DFT results

transition-state theory on HSE06-D3(BJ)//r2SCAN+rVV10 run on otherwise H-covered Si(110), reaction Si3H8(g) → Si3H7* + H* (dissociative adsorption) at two bonded surface atoms (bare Si and bare Si), 1.25 nm² cell (remark: r2SCAN+rVV10 missed its lab check on barriers) finished: log10 of the number of barrier crossings per second per free site from the gas at 1 Torr and 400 °C = 2.6, log10 of the number of barrier crossings per second per free site from the gas at 1 Torr and 600 °C = 2.1, log10 of the number of barrier crossings per second per free site from the gas at 1 Torr and 800 °C = 1.8, log10 of the number of barrier crossings per second per free site from the gas at 1 Torr and 1000 °C = 1.6, log10 of the rate constant (s⁻¹) for reaction from the adsorbed state at 400 °C = 9.0, log10 of the rate constant (s⁻¹) for reaction from the adsorbed state at 600 °C = 9.7